Compound & Space group & Method & Result & experimental value \\
\hline
RbTe & P63/mmc & DFT (PBE) & density ρ 3.75 g/cc; formation energy with respect to competing phases 25 meV atom⁻¹; cohesive energy 2.42 eV atom⁻¹; N(E$_{F}$) 0.93 per eV per atom & - \\
Rh$_{3}$Ca$_{2}$Sb & R$\bar{3}$m, rhombohedral & r2SCAN meta-GGA & density ρ 7.43 g/cc; cohesive energy 4.53 eV atom⁻¹; N(E$_{F}$) 0.52 per eV per atom & - \\
InPS$_{4}$ & I$\bar{4}$, tetragonal & r2SCAN meta-GGA & density ρ 3.04 g/cc; formation energy with respect to competing phases -7 meV atom⁻¹; cohesive energy 3.43 eV atom⁻¹ & density 3.177 g/cm³ (tetragonal, calculated from X-ray cell) \\
Au$_{2}$Ag$_{2}$Ba$_{3}$Li$_{2}$ & I4/mmm, tetragonal & DFT (PBE) & density ρ 6.69 g/cc; formation energy with respect to competing phases 55 meV atom⁻¹; cohesive energy 2.63 eV atom⁻¹; N(E$_{F}$) 0.71 per eV per atom & - \\
KF3 & Pnnm & r2SCAN meta-GGA & density ρ 2.35 g/cc; cohesive energy 2.43 eV atom⁻¹ & - \\
Bi$_{4}$Po$_{3}$ & R$\bar{3}$m, rhombohedral & vdW-DF-cx & density ρ 9.83 g/cc; formation energy with respect to competing phases -24 meV atom⁻¹; N(E$_{F}$) 0.06 per eV per atom & - \\
rutile magnesium difluoride & - & r2SCAN meta-GGA & density ρ 3.18 g/cc; formation energy with respect to competing phases -3803 meV atom⁻¹; cohesive energy 4.99 eV atom⁻¹ & density 3.18 g/cm³ (sellaite), cohesive energy 363.7 kcal/mol (298 K) \\
tantalum diantimonide & C2/m, monoclinic & r2SCAN meta-GGA & density ρ 10.33 g/cc; formation energy with respect to competing phases -55 meV atom⁻¹; cohesive energy 4.53 eV atom⁻¹; N(E$_{F}$) 0.11 per eV per atom & - \\
Sb$_{2}$NH$_{3}$O$_{3}$ & P31m, trigonal & r²SCAN+rVV10 & density ρ 4.26 g/cc; formation energy with respect to competing phases 63 meV atom⁻¹; cohesive energy 3.79 eV atom⁻¹ & - \\
Ir$_{2}$BaGe$_{2}$ & I4/mmm, tetragonal & DFT (PBEsol) & density ρ 10.85 g/cc; N(E$_{F}$) 0.23 per eV per atom & - \\
LiNa$_{6}$P$_{5}$O$_{16}$ & Cc, monoclinic & r²SCAN+rVV10 & density ρ 2.48 g/cc; cohesive energy 4.98 eV atom⁻¹ & - \\
Au$_{2}$SrSi$_{2}$ & P4/nmm, tetragonal & r2SCAN meta-GGA & density ρ 8.95 g/cc; formation energy with respect to competing phases 36 meV atom⁻¹; cohesive energy 4.09 eV atom⁻¹; N(E$_{F}$) 0.37 per eV per atom & - \\
ScCa$_{2}$NaO$_{4}$ & Fmm2, orthorhombic & r2SCAN meta-GGA & density ρ 3.43 g/cc; cohesive energy 5.69 eV atom⁻¹ & - \\
TaAcO$_{4}$ & I4$_{1}$/a, tetragonal & r2SCAN meta-GGA & density ρ 8.54 g/cc; formation energy with respect to competing phases 25 meV atom⁻¹; cohesive energy 7.31 eV atom⁻¹ & - \\
ZrSnO4 & P2/c & r²SCAN+rVV10 & density ρ 6.26 g/cc; formation energy with respect to competing phases 43 meV atom⁻¹; cohesive energy 6.31 eV atom⁻¹ & - \\
Li$_{2}$SeCl$_{6}$ & P$\bar{3}$1m, trigonal & r²SCAN+rVV10 & density ρ 2.74 g/cc; formation energy with respect to competing phases 95 meV atom⁻¹; cohesive energy 2.68 eV atom⁻¹ & - \\